At the HSE06 level, the (10-10) surface of LiEu4(CN2)3I3 (space group P63/mmc) (ending in Eu over EuN4, from the bulk band edges) shows an ionization potential (IP) of 1.85 eV.
At the r2SCAN+rVV10 level, the ordered MgTe0.2Se0.8(001) surface (space group I-4m2) (outermost layer a half layer of Mg, subsurface Se, Mg, Se, Mg, Se, Mg and Se, from the bulk band edges) shows an ionization potential (IP) of 5.52 eV.
At the HSE06 level, the In4Sn3O12(01-1) surface (space group P1) (outermost layer O, subsurface O, 2 O and O, from the bulk band edges) shows an ionization potential (IP) of 7.90 eV.
At the r2SCAN+U level, the Ca2NbMoO6(11-1) surface (space group C2/m) (outermost layer O, subsurface NbMoO2, from the bulk band edges) shows an ionization potential (IP) of 4.31 eV.
At the r2SCAN level, the orthorhombic zinc monoantimonide(010) surface (outermost layer Zn, subsurface Sb, from the bulk band edges) shows an ionization potential (IP) of 4.43 eV.
According to HSE06, the B-type erbium oxyorthosilicate(001) surface (outermost layer Er, subsurface O, O, O, Er and 2 O, from the bulk band edges) (remark: 4f levels left out) has an ionization potential (IP) of 6.79 eV.
According to HSE06, the SrCu2S2(210) surface (space group Pnma) (outermost layer S, subsurface S and Sr, from the bulk band edges) has an ionization potential (IP) of 5.08 eV.
At the r2SCAN+U level, the CaNiCoF6(100) surface (space group P42nm) (outermost layer 2 F, subsurface F, from the bulk band edges) shows an ionization potential (IP) of 7.71 eV.